Within SevenNet-0 (machine-learned potential), Sr₂Ba₂IrRhO₈ [Amm2] (remark: doubtful: the cell and its end members may not have kept one structure) is found to have an energy of mixing from SrBaRhO4 and SrBaIrO4 in the I4mm structure of -13.93 meV/atom.